HSE06-D3//r²SCAN+rVV10 gives N2/a-InGaZnO4 with 6.9 surface OH groups per nm² (non-dissociative adsorption, θ = 0.86 nm⁻²) (remark: not checked against measurements; one small patch, and a learned potential made the glass; the surface is metastable, as it has a lower form) an Ead (negative values indicate attraction to the surface) of -0.24 eV.

r²SCAN on r²SCAN+rVV10 geometries gives an O atom (bonded to O and Si of the surface) of adsorbed atomic O on dehydrated amorphous SiO2 with strained, exposed Si sites and 1.4 free OH/nm² (0.69 nm⁻² coverage) (remark: one small patch, and a learned potential made the glass; the surface is metastable, as it has a lower form; a bond of the surface opens) an O Bader charge (ground state) of -0.79 e.